Computed values

LAK on r2SCAN geometries run on InGaZnO4 (amorphous, quench rate = 3 K/ps), H atom (neighbours In at 1.77 Å (which has 3 O), Ga at 1.94 Å (4 O); nearest O at 2.30 and 2.65 Å) at an O vacancy with one H 2.5 Å away (charge 0; as H on metal; the missing O was bonded to 3 In; the metals nearest to the vacant site are In at 2.1 Å, In at 2.1 Å, In at 2.2 Å, Zn at 2.9 Å and Ga at 3.5 Å) (remark: a learned potential made the glass; it may ionize in a larger cell; this form is never the stable one in HSE06) finished: s-projected atomic spin population (PAW sphere) = 0.027 electrons
HSE06 on r2SCAN geometries run on amorphous ternary oxide containing gallium and zinc in a mole ratio of 5 to 1, Ga atom (neighbours O at 1.81, 1.82 and 1.87 Å; nearest metal Ga at 2.80 Å; 1.83 Å from the defect) with the most spin in its sphere at an O vacancy with one H 2.5 Å away (charge 0; as H on metal; the missing O was bonded to 2 Ga and 1 Zn; the metals nearest to the vacant site are Ga at 1.7 Å, Ga at 1.8 Å, Zn at 2.4 Å, Ga at 2.9 Å and Ga at 3.1 Å) (remark: a learned potential made the glass; this form is never the stable one in HSE06) finished: s-projected atomic spin population (PAW sphere) = 0.062 electrons, on-site p spin magnetisation within the PAW radius = 0.107 electrons, d spin density integrated over the atom's PAW sphere = 0.015 electrons
r2SCAN run on amorphous 2:3:1 indium-gallium-zinc oxide, O atom (neighbours Ga at 2.05 Å (which has 5 O), In at 2.14 Å (5 O), In at 2.16 Å (6 O), In at 2.25 Å (4 O); 5.12 Å from the defect) at an O vacancy with one H 6.0 Å away (charge 0; as H on metal; the missing O was bonded to 1 In and 2 Ga; the metals nearest to the vacant site are In at 2.0 Å, Zn at 2.2 Å, Ga at 2.5 Å, Ga at 3.0 Å and In at 3.1 Å) (remark: a learned potential made the glass; this form is never the stable one in HSE06) finished: s-projected atomic spin population (PAW sphere) = 0.008 electrons, on-site p spin magnetisation within the PAW radius = 0.060 electrons